DFT results

Formula  Space group  lab value  Functional  Remark  Result
marcasite-type FeSe2  Pnnm  -  PBEsol  -  modulus of rigidity (Hill average) 102.9 GPa; Hill Young's modulus EH 247.6 GPa; Voigt-Reuss-Hill Poisson ratio ν_VRH 0.203; polycrystalline longitudinal elastic wave velocity vl 6.096 km s⁻¹; shear sound speed (polycrystalline) 3.720 km s⁻¹
ordered MgS0.2Se0.8  R3m  -  PET-OMat-S (machine-learned potential)  -  modulus of rigidity (Hill average) 15.66 GPa; Hill Young's modulus EH 42.20 GPa; elastic constant C11 71.24 GPa; elastic constant C12 35.38 GPa; elastic constant C13 31.01 GPa; elastic constant C33 77.79 GPa
TaZr5C4Si2  P-3m1  -  PET-OMat-S (machine-learned potential)  -  modulus of rigidity (Hill average) 106.8 GPa; Hill Young's modulus EH 265.3 GPa; elastic constant C11 308.9 GPa; elastic constant C12 93.49 GPa; elastic constant C13 113.2 GPa; elastic constant C33 284.2 GPa
ordered Hf0.6Zr0.4N  R-3m  -  PET-OMat-S (machine-learned potential)  -  modulus of rigidity (Hill average) 133.1 GPa; Hill Young's modulus EH 338.2 GPa; Voigt-Reuss-Hill Poisson ratio ν_VRH 0.271; polycrystalline longitudinal elastic wave velocity vl 6.190 km s⁻¹; shear sound speed (polycrystalline) 3.471 km s⁻¹; Debye temperature ΘD from the average sound velocity 504.5 K
Cu2 Li2 S4 W1  I-42m  -  PET-OMat-S (machine-learned potential)  -  modulus of rigidity (Hill average) 23.27 GPa; Hill Young's modulus EH 59.99 GPa; elastic constant C11 73.45 GPa; elastic constant C12 33.25 GPa; elastic constant C13 34.90 GPa; elastic constant C33 74.10 GPa
R8 Si  -  Si (Fd-3m): shear modulus 65 GPa, Poisson's ratio 0.28 (298 K), Knoop hardness 1100 kgf/mm² (298 K), transverse speed of sound 5.84 km/s (approximate); Si (diamond structure, Fd-3m): longitudinal speed of sound 8433 m/s; Si (phase not stated): Young's modulus 170 GPa (polycrystal, 298 K, polysilicon, uncertainty 10 GPa)  r2SCAN  doubtful  modulus of rigidity (Hill average) 72.30 GPa; Hill Young's modulus EH 169.8 GPa; Voigt-Reuss-Hill Poisson ratio ν_VRH 0.175; estimated Vickers hardness (empirical correlation) 10.92 GPa; polycrystalline longitudinal elastic wave velocity vl 8.456 km s⁻¹; shear sound speed (polycrystalline) 5.309 km s⁻¹
Co1 Fe1 Pd1  P3m1  -  EAM (force field)  -  modulus of rigidity (Hill average) 52.77 GPa; Hill Young's modulus EH 143.1 GPa; elastic constant C11 264.0 GPa; elastic constant C12 130.5 GPa; elastic constant C13 105.9 GPa; elastic constant C33 274.9 GPa
KSnPBr2  P-6m2  -  r2SCAN  -  modulus of rigidity (Hill average) 12.51 GPa; Hill Young's modulus EH 33.09 GPa; elastic constant C11 46.42 GPa; elastic constant C12 30.03 GPa; elastic constant C13 15.70 GPa; elastic constant C33 64.00 GPa
B2 NbRu  -  -  PET-MAD-S 1.6 (machine-learned potential)  doubtful: the cell is unstable against strain in DFT  modulus of rigidity (Hill average) 38.06 GPa; Hill Young's modulus EH 106.6 GPa; elastic constant C11 215.7 GPa; elastic constant C12 160.8 GPa; elastic constant C44 47.39 GPa
α-CsPbI3  -  -  PET-OMat-S (machine-learned potential)  -  modulus of rigidity (Hill average) 6.49 GPa; Hill Young's modulus EH 17.03 GPa; elastic constant C11 35.03 GPa; elastic constant C12 5.07 GPa; elastic constant C44 3.42 GPa; Voigt-Reuss-Hill Poisson ratio ν_VRH 0.311
Ga2 In1 P2 Sb1  I-4m2  -  PET-OMat-S (machine-learned potential)  -  modulus of rigidity (Hill average) 33.33 GPa; Hill Young's modulus EH 83.51 GPa; elastic constant C11 107.7 GPa; elastic constant C12 20.06 GPa; elastic constant C13 41.03 GPa; elastic constant C33 87.31 GPa
ordered Ni3Li3ZnSn0.5Ge0.5  Fmm2  -  PET-OMat-S (machine-learned potential)  -  modulus of rigidity (Hill average) 37.02 GPa; Hill Young's modulus EH 96.67 GPa